Computed values

formula, case, functional, remark, result
"(Al, Ta) co-doped SrZrO3 perovskite (1 Al and 1 Ta on Zr sites per 8 f.u.)", "most stable configuration found, cell and ions fully relaxed, P-1 symmetry", HSE06 on r2SCAN+rVV10 geometries, not checked against measurements, calculated bandgap energy 4.76 eV
planar-constrained hexagonal h-GaN with 8.33% of the cations replaced by Be and 8.33% by Ge, "unstressed, disorder represented by a single Ga40Be4Ge4N48 quasirandom cell", HSE06 on r2SCAN+rVV10 geometries, this method missed its lab check, calculated bandgap energy (counting any defect levels) 2.61 eV
layered hexagonal (held flat) GaN with Zn on 6.25% of the cation sites and W on 2.08% of the cation sites, "stress-free, one quasi-random Ga44Zn3WN48 cell", HSE06 on r2SCAN+rVV10 geometries, this method missed its lab check, calculated bandgap energy (counting any defect levels) 2.46 eV
"Ta/N co-doped o-Hf0.5Zr0.5O2 (nonpolar Pbcn, Ta on 12.5% of cation sites, N on 6.25% of anion sites)", "unstressed, disorder represented by a single Hf14Zr14Ta4O60N4 quasirandom cell", HSE06 on r2SCAN+rVV10 geometries, not checked against measurements, calculated bandgap energy (counting any defect levels) 4.91 eV
polar Pca2₁ phase of Hf0.5Zr0.5O2 with 12.5 cat.% Gd and compensating vacancies on 3.12% of O sites, "0% biaxial strain relative to the polar phase's (001) plane, lowest-energy orientation for this phase, one Hf14Zr14Gd4O62 SQS cell", DFT-r2SCAN, not checked against measurements; 4f levels left out, calculated bandgap energy (counting any defect levels) 4.20 eV
polar Pca2₁ phase of HfO2 with 3.12 cat.% Be and compensating vacancies on 1.56% of O sites, "(001) epitaxial film, biaxial strain of -2%, alloy modelled by one Hf31BeO63 SQS, spatially uniform switching by oxygen transit through the metal planes, via Pbcm", HSE06 on r2SCAN+rVV10 geometries, -, calculated bandgap energy (at the transition state) 5.04 eV
polar orthorhombic (Pca21) Hf0.5Zr0.5O2 with Zn on 3.12% of the cation sites and compensating vacancies on 1.56% of the O sites, "(111) film at 0% biaxial strain, one quasi-random Zr16Hf15ZnO63 cell, lowest unconstrained path found for polarization reversal in 32 formula units", HSE06 on r2SCAN+rVV10 geometries, -, calculated bandgap energy (at the transition state) 5.53 eV
"Ti-site co-substituted α-PbO2-type TiO2 (1 Ga + 1 P, 16-f.u. cell)", "lowest-energy configuration found, zero stress, space group P1", HSE06 on r2SCAN+rVV10 geometries, not checked against measurements; the α-PbO2-type cell's phonons weren't tested, calculated bandgap energy 4.07 eV
"layered hexagonal Al0.75Sc0.25N kept flat, O substituting on 6.25% of the anion sites, with vacancies on 2.08% of the cation sites compensating", "in-plane lattice fixed to that of wurtzite (0001) at +2% biaxial strain, one Al35Sc12N45O3 special quasirandom structure", DFT-PBEsol, the same calculation in HSE06 missed its lab check, calculated bandgap energy (counting any defect levels) 1.88 eV
wurtzite ZnO:Li (4.17% of cation sites) with compensating O vacancies (2.08% of O sites), "unstressed, disorder represented by a single Zn46Li2O47 quasirandom cell", r2SCAN+rVV10, the same calculation in HSE06 missed its lab check, calculated bandgap energy (counting any defect levels) 1.18 eV
wurtzite Al0.75Sc0.25N with Ti on 8.33% of the cation sites and C on 8.33% of the anion sites, "unstressed, disorder represented by a single Al32Sc12Ti4C4N44 quasirandom cell", HSE06 on r2SCAN+rVV10 geometries, this method missed its lab check, calculated bandgap energy (counting any defect levels) 3.44 eV
perovskite KTaO3 with 2 Nb for Ta in 8 formula units, "one quasi-random cell, stress-free, space group Cm", HSE06 on r2SCAN+rVV10 geometries, not checked against measurements, calculated bandgap energy 3.44 eV
polar o-HfO2 co-doped on the cation sublattice with Y (6.25%) and Nb (6.25%), "+2% biaxial strain relative to the polar phase's (001) plane, lowest-energy orientation for this phase, one Hf28Y2Nb2O64 SQS cell", DFT-PBEsol, not checked against measurements, calculated bandgap energy (counting any defect levels) 3.16 eV
antipolar orthorhombic (Pbca) Hf0.5Zr0.5O2 with La on 6.25% of the cation sites and Ta on 6.25% of the cation sites, "clamped to the polar phase's (001) plane at -2% biaxial strain, in its own lowest orientation, one quasi-random Hf14Zr14La2Ta2O64 cell", HSE06 on r2SCAN+rVV10 geometries, not checked against measurements, calculated bandgap energy (counting any defect levels) 5.13 eV
"zinc blende Zn0.67Mg0.33O doped with Al on 12.5% of cation sites, charge-compensated by cation vacancies on 6.25% of cation sites", "unstressed, disorder represented by a single Zn23Mg16Al6O48 quasirandom cell", DFT-PBEsol, the same calculation in HSE06 missed its lab check, calculated bandgap energy (counting any defect levels) 1.31 eV
polar orthorhombic (Pca21) Hf0.5Zr0.5O2 with Ca on 3.12% of the cation sites and W on 3.12% of the cation sites, "stress-free, one quasi-random Hf15Zr15CaWO64 cell", DFT-HSE06, not checked against measurements, calculated bandgap energy (counting any defect levels) 4.08 eV